amorphous GaF$_3$, reaction Ga(hfac)* + 2 F* → Ga vacancy + GaF2(hfac)(g) at a top Ga atom (originally bonded to 5 F), 1.39 nm^2 surface supercell; ωB97M-V//r²SCAN+rVV10 (remark: not checked against measurements; one site of one small amorphous model); energy required for desorption of the etch product: 2.91 eV